At the r2SCAN meta-GGA level, a Nb-for-Al substitution (NbAl) in alpha-alumina (in its lowest form at each charge) (remark: not checked against measurements) shows a transition level above valence band (+2/+1) of 2.92 eV, a pressure coefficient of the transition level's height above the valence band (+2/+1) of -2 meV/GPa and a pressure coefficient of the transition level's depth below the conduction band (+2/+1) of 52 meV/GPa.
According to DFT (PBEsol), the band of the scissor of SiH2 bonded to Cl and Ge (one mode per cell) at the reacting site after the step SiH2Cl2(g) → SiH2Cl* + Cl* (at two bonded surface atoms (bare Ge and bare Ge)) on Si(110) with adsorbed H covering the rest of the surface (1.3 nm² cell) (remark: the product may have lower forms) has a harmonic wavenumber of 865 cm-1.
At the rev-vdW-DF2//r2SCAN+rVV10 level, the removal of one surface atom as H2O(g) on rearranged form of amorphous SiO2 with F, after adsorbing 4.1 HF per nm² (1.45 nm² cell) (remark: not checked against measurements; a rebuilt layer, which a real surface needn't reach; an upper bound; one patch of a glass that a learned potential made) shows a removal energy (at the easiest site found, with any ligands taken from the surface) of 0.61 eV.
According to PBEsol on HSE06 geometries, P on Ge's site next to a vacancy of Si in zinc-blende SiGe (F-43m) (an ordered alloy, charge 0, spin 1/2, about Cs symmetry, nucleus: Si with 4 Ge at 2.39 to 2.41 Å, 2.4 Å from the atom with the most spin, mean of 2 alike) has a net spin on the atom (in its Voronoi cell) of 0.042 electrons.